Calculated properties

Within DD-PBE0 on HSE06 geometries, the Li–F complex (Li_Zn–F_O) in monoclinic IGZO (P2/m, no. 10) (Ga and Zn ordered in rows, charge +1, spin 1/2, on the O site with 3 In and 1 Zn at a mean 2.12 Å, about Cs symmetry, nucleus: Zn with 4 O at 1.93 to 1.98 Å, 2.53 Å from the atom with the most spin) is found to have a quadrupole coupling eQVzz/h of ⁶⁷Zn of -7.54 MHz and a net spin on the atom (in its Voronoi cell) of 0.009 electrons.